Simulation summary

formula & functional & specific resistance γR [fΩ m²] \\
\hline
Σ11(332) grain boundary in Cu with S in hole 1 and C in hole 3 and its roomy atom taken out and S for its tight atom & r²SCAN (on a learned potential's structure) & 1.095 \\